[r2SCAN meta-GGA] ZnInGaO4 (space group R3m), Ir on In's site: distance from the Ir atom to its nearest neighbour, O (charge +3) = 1.97 Å, displacement of the Ir atom from the lattice site (charge +3) = 0.04 Å, distance from the Ir atom to its nearest neighbour, O (charge +2) = 1.99 Å, displacement of the Ir atom from the lattice site (charge +2) = 0.00 Å, distance from the Ir atom to its nearest neighbour, O (charge +1) = 2.03 Å, displacement of the Ir atom from the lattice site (charge +1) = 0.01 Å